{"formula": "orthorhombic MnFeB", "sg": "Cmcm", "xc": "r²SCAN", "average partial charge on manganese by Bader partitioning [e]": 0.62, "average partial charge on iron by Bader partitioning [e]": 0.05, "average partial charge on boron by Bader partitioning [e]": -0.66}
{"formula": "trigonal La₂Ga₆Sn", "sg": "P3̄m1", "xc": "r²SCAN", "real part ε_1 of the complex permittivity for 633 nm light": -11, "ε_2 at 633 nm": 29}